[LDA] wurtzite Al0.67Sc0.33N with Ca on 8.33% of the cation sites and Hf on 8.33% of the cation sites, stress-free, one quasi-random Al24Sc16Hf4Ca4N48 cell (remark: the same calculation in r2SCAN+rVV10 missed its lab check; functionals disagree widely): thickness-extensional coupling factor squared, k_t² = 50.9 %
[LAK on r2SCAN geometries] non-crystalline Ga2O3, O atom (bonded to 3 Ga; to 4 Ga without the defect; 3.39 Å from the defect) at interstitial H (charge +1; as a hydroxyl; nearest metals Ga at 2.4 Å, Ga at 2.4 Å, Ga at 2.7 Å, Ga at 2.7 Å and Ga at 2.7 Å) (remark: such values missed their lab check; a learned potential made the glass): ¹⁷O NMR quadrupolar coupling parameter C_Q = -4.77 MHz
[r2SCAN] amorphous InGaZnO4, Ga atom (bonded to 4 O; 3.29 Å from the defect) at an O vacancy holding one H (charge -1; as H on metal; the missing O was bonded to 1 In, 1 Ga and 1 Zn; nearest metals In at 1.6 Å, Ga at 1.7 Å, Zn at 2.5 Å, Zn at 2.7 Å and Ga at 3.7 Å) (remark: not checked against measurements; a learned potential made the glass; metals trap two of the electrons, and in HSE06 such forms are almost never as stable as charge +1; without the cell's charged background, about 0.2 eV higher per unit of positive charge; with the core hole its sign may differ): initial-state chemical shift of the Ga 1s binding energy from its mean in the defect-free film = -0.16 eV, initial-state ΔBE(Ga 1s) vs. the same atom without the defect = 0.10 eV
[ωB97M-V//PBE0-D3(BJ)] gas-phase reaction GaCl2(OMe) → GaCl(OMe) + Cl (remark: not checked against measurements): bond strength as the dissociation enthalpy at T = 298 K = 409.3 kJ/mol, G(products) − G(reactants) at 298 K and 1 bar = 368 kJ/mol, G(products) − G(reactants) at 500 K and 1 bar = 339 kJ/mol, G(products) − G(reactants) at 700 K and 1 bar = 311 kJ/mol
[ωB97M(2)//PBE0-D3(BJ)] gas-phase reaction HfCl3(NHMe) → HfCl3 + NHMe (remark: not checked against measurements): bond strength as the dissociation enthalpy at T = 298 K = 426.1 kJ/mol
[HISS] V_O near the interface of Al2O3 with cation-terminated In0.5Ga0.5As(001), 4.5 Å into the amorphous Al2O3 from interface 2, the lower cation-terminated (001) face of In0.5Ga0.5As against Al2O3, at a site bonded to 3 Al, Fermi level at the VBM of In0.5Ga0.5As, against O2 molecules (remark: one site in one model; a lower structure may be missing; not checked against measurements): ΔE_f, charge state +2 = 2.55 eV
[r2SCAN-D4//ωB97X-D3(BJ)] gas-phase ion-pair formation e⁻ + 1-C4F8 → CF3CF2CFCF⁺ (rearranged) + F⁻ + e⁻, parent molecule: octafluoro-1-butene (remark: not checked against measurements): 0 K thermochemical limit for the reaction = 9.38 eV
[r2SCAN+rVV10] one Co atom adsorbed on 4% biaxially tensile-strained free-standing pristine graphene, at the energy maximum along the penetration reaction coordinate: absolute out-of-plane displacement from the sheet mid-plane = 0.46 Å, Q_B(Co) = 0.73 e, local magnetic moment on the Co atom from Hirshfeld partitioning = 0.84 μB, net spin moment = 1 μB, nearest-neighbor Co–C distance = 1.81 Å, E_def(sheet) = 8.64 eV
[rev-vdW-DF2] MoO2Br2* → MoO2Br* + Br* on the Si-terminated tetragonal MoSi2(112) surface (remark: this method puts whole depositions too far uphill; the surface itself rearranges): reaction energy with each species adsorbed separately = -1.07 eV
[harmonic transition-state theory on rev-vdW-DF2] the reaction cyclo[CH2CH2CH2CH2CH2CH2CH2CH2]* → cyclo[CH2CH2CH2CH2CH2CH2CH2CH]* + H* on Ir(111) (remark: this method missed its lab check on barriers): log10 of the forward rate constant in s⁻¹ at 200 °C = 7.2, log10 of the forward rate constant in s⁻¹ at 300 °C = 8.2, log10 of the forward rate constant in s⁻¹ at 400 °C = 8.9, common logarithm of the rate constant of the back reaction in s⁻¹ per site, at 300 °C and unit coverages = 7.4, log10 of the reaction probability per gas-surface collision at 300 °C = -1.3
[HSE06 on r2SCAN geometries] In-Ga-Zn oxide (amorphous, 2:1:1 metal atomic ratio), Ga atom (bonded to 4 O; 2.59 Å from the defect) at interstitial H (charge +1; as a hydroxyl; nearest metals In at 2.6 Å, Ga at 2.6 Å, In at 2.6 Å, Ga at 2.6 Å and In at 2.9 Å) (remark: such values missed their lab check; a learned potential made the glass; includes a lasting rearrangement of the glass): ⁷¹Ga quadrupole coupling C_Q (eQV_zz/h) = -15.1 MHz
[optB88-vdW//rev-vdW-DF2] EtCp/Rh(211), slab area 1.78 × 10⁻¹⁴ cm² per cell (remark: not checked against measurements; at best metastable in rev-vdW-DF2; a forced packing, past saturation): average formation energy per adsorbed species at 4.5 per square nanometre, relative to CH4 and H2 in the gas phase = 6.20 eV
[ωB97M-V with measured sublimation enthalpies and rev-vdW-DF2's formation energy of the solid] reaction Ni(iPr-dad)2(g) + 3 SiH2I2(g) → NiSi2(s) + 2 CH3CN(g) + SiI2(g) + 5 C2H2(g) + 2 HCN(g) + 8 H2(g) + 4 HI(g), iPr-dad: 1,4-diisopropyl-1,4-diazabutadiene (remark: this method missed its lab check): ΔH_298K for the reaction = 19.27 eV
[r2SCAN-D4//ωB97X-D3(BJ)] ion-pair production in the gas phase (e + Zn(NH2)2 → Zn(NH2)⁺ + NH2⁻ + e) (remark: not checked against measurements): 0 K thermochemical limit for the reaction = 11.05 eV
[PBEsol ΔSCF on r2SCAN+rVV10 geometries] amorphous SiO2 bearing 4.1 OH groups per square nanometer, N atom (in C6H20AlN3; bonded to 2 C and Al) of reacted Al(NMe2)3 (turned into C6H20AlN3 (with H2 from the slab, on O)), adsorbed at an areal density of 0.69/nm² (remark: its lab check passed, but had no case like this; one small patch, and a learned potential made the glass; the surface is metastable, as it has a lower form; other products may be lower): N 1s core-level binding energy (CLBE, from the surface's pre-adsorption vacuum level, aligned to one measured peak) = 403.76 eV
[rev-vdW-DF2] H-transfer step from adsorbed CH3C(CH2)CC(CH2)CH3 to the Ru(10-11) surface, CH3C(CH2)CC(CH2)CH3* → CH3C(CH)CC(CH2)CH3* + H* (remark: this method missed its lab check): forward barrier E_a,fwd, referenced to the adsorbed reactant = 0.24 eV